[the Bethe-Salpeter equation (on r2SCAN's bands)] TaZnO3 in P-1, no. 2: energy of the first non-dark singlet exciton relative to the lowest singlet = 0.000 meV, energy difference ΔE between the lowest bright exciton and the lowest singlet state = 0.000 meV